WC gives NiAl2 in Immm, #71 (+1.2% shear, axes [010] and [001]) a density of states within about 0.2 eV of the Fermi level of 0.265 states/eV per atom and a mean Fermi velocity of 7.732 10⁵ m/s.

DFT (PBE) gives LaBiAl2O6 in R32, #155 (ε_biax = -1.5% in the (0001) plane) an energy relative to the unstrained cell of 7.006 meV/atom and a mean in-plane stress, positive in tension of -6.546 GPa.

HSE06+D3(BJ) predicts that CsAu in Pm-3m has a computed smallest direct gap of 1.586 eV.

hybrid DFT (HSE06) gives a sheet of BiAsTa2O4S4 a computed band gap of 3.20 eV.

PBE+D3(BJ) gives NbWS2Se2 in P3m1, #156 (-2.4% (0001) biaxial strain, out-of-plane dimension fixed) a mean distance to the nearest neighbour of 2.462 Å, a shortest distance from Se to its first shell of neighbours of 2.530 Å and a longest distance from Se to its first shell of neighbours of 2.566 Å.

DFT (PBE) predicts that Sn3GeSi2N8 in Pm (+1.5% biaxial strain in the (100) plane) has a mean electron mass of 0.22 electron masses.

DFT (PBEsol) gives AlBAs2 in R3m, #160 (cell parameters taken from GaBAs2) (remark: without LO-TO splitting) a top optical phonon of 643 cm⁻¹.

PBE+D3(BJ) gives a 2D sheet of Bi2Sb2SeTe5 (uniaxial ε = +3% along the shortest lattice translation) an ionization potential of 5.22 eV.

DFT (PBEsol) predicts that ordered InTe0.5S0.5 in Fmmm, #69 (ε_biax = -0.5% in the (001) plane) has a volume of 27.9 Å³ per atom.

AM05 predicts that wurtzite indium monoantimonide in P6_3mc, #186 has a lowest optical phonon at the zone centre (negative if imaginary) of 31.43 cm⁻¹.

PET-OMAD-S (machine-learned potential) predicts that NbW in R-3m, #166 has an energy of formation of 0.43 eV per atom.

DFT (PBEsol) gives ordered Ga0.2Al0.8P in R3m, #160 a lattice constant a of 3.864 Å, a lattice constant c of 47.32 Å, a density of 2.707 g/cm³ and a mean distance to the nearest neighbour of 2.365 Å.